Simulation summary

We ran r2SCAN+rVV10 on Sr3LaBi3 (P2_13) and found that its principal component of the electric field gradient at the lanthanum site is -2.94 ×10²¹ V/m², its La quadrupolar asymmetry parameter ηQ is 0.00, its absolute value of the nuclear quadrupole coupling constant of lanthanum is 14.6 MHz, its highest nuclear quadrupole resonance frequency of lanthanum is 3.13 MHz, its principal component of the electric field gradient at the bismuth site is 16.1 ×10²¹ V/m² and its Bi quadrupolar asymmetry parameter ηQ is 0.11.

When C10H16F6N10O2Si (P-1) is calculated with r2SCAN+rVV10, the average electron effective mass is 7.10 m0.

We ran r2SCAN on ScTi2Ru3 (P4/mmm) and found that its average QTAIM atomic volume of Sc is 9.8 Å³, its average QTAIM atomic volume of Ti is 9.2 Å³ and its average QTAIM atomic volume of Ru is 20.6 Å³.

We ran r2SCAN on NdCr4Al8 (I4/mmm) and found that its PDOS(EF) of neodymium 5d orbitals per eV per atom of Nd is 0.41, its PDOS(EF) of chromium 3d orbitals per eV per atom of Cr is 0.38 and its PDOS(EF) of aluminum 3p orbitals per eV per atom of Al is 0.13.

When Li2YScPd2Sn2 (P-4m2) is calculated with r2SCAN, the E_hull is 6 meV per atom, the atomisation energy per atom is 4.09 eV atom⁻¹, the calculated density is 6.88 g/cm^3 and the energy of formation including the spin-orbit interaction is -0.835 eV atom⁻¹.

We ran r2SCAN+rVV10 on Sr4CaS5 (I4/mmm) and found that its elastic modulus c11 is 102 GPa, its elastic modulus c12 is 45.4 GPa, its elastic modulus c13 is 19.2 GPa, its elastic modulus c33 is 129 GPa, its elastic modulus c44 is 28.6 GPa and its elastic modulus c66 is 54.8 GPa.

When MgHf2TiN4 (Imma) is calculated with HSE06, the calculated VBM–CBM gap is 0.00 eV.

We ran r2SCAN shifted to the HSE06 gap on UTeO6 (P21/c) and found that its RI (long-wavelength limit) is 2.09, its ε_inf is 4.39, its 589 nm refractive index is 2.18, its double refraction at long wavelengths is 0.004, its birefringence at 589 nm is 0.005 and its V-number is 17.